First-principles data

Task: estimate the LAK on r2SCAN geometries result for an O atom (bonded to 3 In and 1 Zn; 3.59 Å from the defect) at an O vacancy holding one H (charge +1; as H on metal; the missing O was bonded to 1 In and 3 Zn; nearest metals Zn at 1.9 Å, Zn at 2.0 Å, In at 2.3 Å, Zn at 2.4 Å and Zn at 3.1 Å) in In-Zn-O in the amorphous phase (In:Zn at. ratio 1:3) (remark: such values missed their lab check; a learned potential made the glass).
Answer: ¹⁷O quadrupolar coupling constant C_Q -1.09 MHz

Q: What does LAK on r2SCAN geometries give for an O atom (bonded to 1 In, 1 Ga and 1 Zn; 2.71 Å from the defect) at interstitial H (charge +1; as a hydroxyl; nearest metals Ga at 2.4 Å, In at 2.6 Å, In at 2.8 Å, Zn at 2.9 Å and Ga at 3.1 Å) in melt-quenched amorphous InGaZnO₄ (quench rate 270 K/ps) (remark: such values missed their lab check; a learned potential made the glass)?
A: The ¹⁷O quadrupolar coupling constant C_Q is 5.57 MHz.

Q: What does r2SCAN give for an O atom (bonded to 1 In and 3 Zn; 3.68 Å from the defect) at an O vacancy holding one H (charge -1; as H on metal; the missing O was bonded to 1 In, 1 Ga and 2 Zn; nearest metals Ga at 1.9 Å, Zn at 2.0 Å, Zn at 2.3 Å, In at 2.9 Å and Zn at 3.5 Å) in amorphous In-Ga-Zn-O (In:Ga:Zn = 1:3:6) (remark: such values missed their lab check; a learned potential made the glass; it may ionize in a larger cell; metals trap two of the electrons, and in HSE06 such forms are almost never as stable as charge +1)?
A: The ¹⁷O quadrupolar coupling constant C_Q is -2.52 MHz and the asymmetry parameter η of the electric field gradient tensor is 0.55.

Task: estimate the r2SCAN result for an O atom (neighbours Ga at 1.92 Å (which has 6 O), In at 2.08 Å (6 O), In at 2.13 Å (5 O); 3.02 Å from the defect) at interstitial H (charge -1; as H on metal; nearest metals In at 1.8 Å, Ga at 2.1 Å, Ga at 3.1 Å, Ga at 3.4 Å and Ga at 3.7 Å) in In-Ga-O in the amorphous phase (In:Ga at. ratio 1:2) (remark: such values missed their lab check; a learned potential made the glass; usually not the lowest form at this charge).
Answer: ¹⁷O quadrupolar coupling constant C_Q 4.87 MHz and asymmetry parameter η of the electric field gradient tensor 0.45

Task: estimate the LAK on r2SCAN geometries result for an O atom (bonded to 1 Ga and 3 Zn; 3.67 Å from the defect) at an O vacancy (charge +2; the missing O was bonded to 1 In, 1 Ga and 1 Zn; nearest metals Ga at 1.9 Å, In at 2.1 Å, Zn at 2.3 Å, Zn at 3.2 Å and Zn at 3.3 Å) in amorphous In-Ga-Zn oxide (In:Ga:Zn = 1:1:4) (remark: such values missed their lab check; a learned potential made the glass; includes a lasting rearrangement of the glass; the sign means little, as η is near 1).
Answer: ¹⁷O quadrupolar coupling constant C_Q -2.22 MHz

Task: estimate the HSE06 on r2SCAN geometries result for an O atom (bonded to 1 In, 2 Ga and 1 Zn at 1.89 to 2.45 Å) in amorphous In-Ga-Zn oxide (In:Ga:Zn = 4:2:3) (defect-free, quenched sample 2) (remark: such values missed their lab check; a learned potential made the glass; the sign means little, as η is near 1).
Answer: ¹⁷O quadrupolar coupling constant C_Q -1.92 MHz

Q: What does LAK on r2SCAN geometries give for an O atom (bonded to 3 Ga at 1.81 to 2.03 Å) in non-crystalline Ga₂O₃ (pristine structure from quench run 3) (remark: such values missed their lab check; a learned potential made the glass)?
A: The ¹⁷O quadrupolar coupling constant C_Q is 4.49 MHz.

Task: estimate the r2SCAN result for an O atom (bonded to 3 In; 2.72 Å from the defect) at an O vacancy (charge +2; the missing O was bonded to 2 In and 1 Zn; nearest metals In at 2.3 Å, In at 2.4 Å, Zn at 2.8 Å, In at 2.8 Å and In at 3.1 Å) in amorphous In-Ga-Zn-O (In:Ga:Zn = 2:1:2) (remark: such values missed their lab check; a learned potential made the glass).
Answer: ¹⁷O quadrupolar coupling constant C_Q 5.88 MHz and asymmetry parameter η of the electric field gradient tensor 0.36